Computed values

Zr₄Ta₄AgAu₃ (space group I4mm, #107) by r2SCAN -> formation energy -0.28 eV per atom
Ta₂MoN₃ (space group R32, #155), uniaxially strained by +1% along [0001] by PBEsol (remark: without LO-TO splitting) -> highest zone-center phonon 571 cm⁻¹
MgMn₂O₃ (space group Immm, #71), keeping the MgCu₂O₃ lattice by PBEsol+DMFT -> largest lasting moment of a d shell in the paramagnet 4.812 μB, largest instantaneous moment of a d shell 4.830 μB
NiCu2Al (space group P4/mmm) by optB86b-vdW -> density of states within about 0.2 eV of the Fermi level 0.463 states/eV per atom, mean Fermi velocity 5.693 10⁵ m/s